Computed values

Task: estimate the harmonic transition-state theory on rev-vdW-DF2 result for the reaction N2H4* → 2 NH2* on Ru(0001) precovered with 1.3 cod per nm² (1.59 nm² cell, cod: 1,5-cyclooctadiene) (remark: this method missed its lab check on clean surfaces' barriers; any barrier to entering the layer is left out).
Answer: log10 of the reaction probability per collision from the gas (300 °C, if the layer doesn't block it) 0.0

Task: estimate the harmonic transition-state theory on r2SCAN+rVV10//rev-vdW-DF2 result for MoO<sub>2</sub>I<sub>2</sub>* → MoOI<sub>2</sub>* + O* on Mo(110) already carrying 10.7 × 10¹⁴ CO/cm² (in-plane cell area 1.12 nm²) (remark: the same calculation in rev-vdW-DF2 missed its lab check on clean surfaces' barriers; the saddle has no imaginary mode on a rigid slab; may be too fast, as any rise to the separated fragments isn't counted).
Answer: log10 of the reaction probability per collision from the gas (300 °C, if the layer doesn't block it) 0.0